First-principles data

Ir2CaGe2(001) slab in I4/mmm | r2SCAN meta-GGA | electron work function 2.27 eV
Ti3AsN(131) slab in Cmcm | r2SCAN meta-GGA | electron work function 3.80 eV
NbNiAl in Imma, (013) surface | r2SCAN meta-GGA | electron work function 4.22 eV
Fe6GeB2 in Immm, (112) surface | r2SCAN meta-GGA | electron work function 4.57 eV
Ni2CoSc4(001) slab in I4/mmm | r2SCAN meta-GGA | electron work function 3.43 eV
Cu2LiP2(100) slab in I4/mmm | r2SCAN meta-GGA | electron work function 4.25 eV
TiAl2 in I41/amd, (118) surface | r2SCAN meta-GGA | electron work function 4.34 eV
Y3SiTe2 in Immm, (103) surface | r2SCAN+rVV10 | electron work function 3.23 eV